Computed values

r2SCAN+rVV10 run on SrCuBi2 (I4/mmm) finished: DOS(EF) (with SOC) = 0.42 per eV per atom
r2SCAN+rVV10 run on Ra4AsBr4 (C2/m) finished: DOS(EF) (with SOC) = 0.42 per eV per atom
r2SCAN run on NbPt12Ga3 (P4/mmm) finished: DOS(EF) (with SOC) = 0.46 per eV per atom
r2SCAN run on Sr2Ir3AgGa4 (P-4m2) finished: DOS(EF) (with SOC) = 0.45 per eV per atom
r2SCAN run on SrMgAu2Si (I-4m2) finished: DOS(EF) (with SOC) = 0.46 per eV per atom
r2SCAN+rVV10 run on Bi2Sn3Te6 (R3m) finished: DOS(EF) (with SOC) = 0.09 per eV per atom
r2SCAN run on Mg6Rh5Pt (Immm) finished: DOS(EF) (with SOC) = 0.41 per eV per atom, spin-orbit-corrected cohesive energy E_coh = 4.02 eV/atom
r2SCAN run on Ba2Ag4In3Sn (P-4m2) finished: DOS(EF) (with SOC) = 0.55 per eV per atom
r2SCAN run on Ta2AuAl3 (P63/mmc) finished: DOS(EF) (with SOC) = 0.20 per eV per atom
r2SCAN run on Y2Ni3AuSn4 (P-4m2) finished: DOS(EF) (with SOC) = 0.42 per eV per atom
r2SCAN+rVV10 run on Bi3SnSe6 (P21/m) finished: DOS(EF) (with SOC) = 0.32 per eV per atom
r2SCAN run on HfCu4ZnAl2 (R-3m) finished: DOS(EF) (with SOC) = 0.38 per eV per atom, spin-orbit-corrected cohesive energy E_coh = 4.01 eV/atom
r2SCAN run on Y2PtAu (Amm2) finished: DOS(EF) (with SOC) = 0.54 per eV per atom
r2SCAN run on Cr5Ir6Al (Immm) finished: DOS(EF) (with SOC) = 0.73 per eV per atom, spin-orbit-corrected cohesive energy E_coh = 5.30 eV/atom
r2SCAN+rVV10 run on Ba4GeSI2 (P2/m) finished: DOS(EF) (with SOC) = 0.06 per eV per atom
r2SCAN run on Ru2Rh4Pt3 (C2/m) finished: DOS(EF) (with SOC) = 1.01 per eV per atom, spin-orbit-corrected cohesive energy E_coh = 5.44 eV/atom
r2SCAN run on Ti2PdAu6 (C2/m) finished: DOS(EF) (with SOC) = 0.55 per eV per atom
r2SCAN run on EuPtCd (Pnma) finished: DOS(EF) (with SOC) = 0.85 per eV per atom
r2SCAN run on PdPtAl (P63/mmc) finished: DOS(EF) (with SOC) = 0.23 per eV per atom
r2SCAN run on LaPtAu (Imm2) finished: DOS(EF) (with SOC) = 0.51 per eV per atom
r2SCAN run on CaIr2Ge4 (Pnma) finished: DOS(EF) (with SOC) = 0.29 per eV per atom
r2SCAN+rVV10 run on Ag4Te3 (Fd-3m) finished: DOS(EF) (with SOC) = 0.20 per eV per atom
r2SCAN run on RhPt3 (I4/mmm) finished: DOS(EF) (with SOC) = 1.30 per eV per atom, spin-orbit-corrected cohesive energy E_coh = 5.20 eV/atom
r2SCAN run on La2FeIr2 (Immm) finished: DOS(EF) (with SOC) = 0.65 per eV per atom, spin-orbit-corrected cohesive energy E_coh = 5.58 eV/atom
r2SCAN run on Pt3P2 (C2/c) finished: DOS(EF) (with SOC) = 0.26 per eV per atom, spin-orbit-corrected cohesive energy E_coh = 4.87 eV/atom
r2SCAN run on La3Rh2PdSn3 (P-62m) finished: DOS(EF) (with SOC) = 0.49 per eV per atom
r2SCAN run on WCo2RuP4 (P-6m2) finished: DOS(EF) (with SOC) = 0.40 per eV per atom, spin-orbit-corrected cohesive energy E_coh = 5.02 eV/atom
r2SCAN run on MgIrZnSi (P-3m1) finished: DOS(EF) (with SOC) = 0.17 per eV per atom, spin-orbit-corrected cohesive energy E_coh = 4.09 eV/atom
r2SCAN run on CoPt9Cu2 (P4/mmm) finished: DOS(EF) (with SOC) = 0.80 per eV per atom, spin-orbit-corrected cohesive energy E_coh = 5.02 eV/atom
r2SCAN run on SrPtAl6 (P4/mmm) finished: DOS(EF) (with SOC) = 0.27 per eV per atom
r2SCAN run on YFe4Sb12 (Im-3) finished: DOS(EF) (with SOC) = 0.22 per eV per atom
r2SCAN run on Sr2Zn3Sn (Fmmm) finished: DOS(EF) (with SOC) = 0.53 per eV per atom